Computed values

crystal; space group; observed; functional; ρ [g/cc]; energy above the convex hull of competing phases [meV/atom]; E_coh [eV per atom]
dirubidium tetrachlorochromate; Cmce, orthorhombic; Rb2CrCl4 (phase not stated): density = 2.91 g/cm³; r2SCAN+rVV10; 3.06; -8; 3.51
SnGdCsS4; P2_1, monoclinic; -; r2SCAN+rVV10; 4.36; 16; 4.43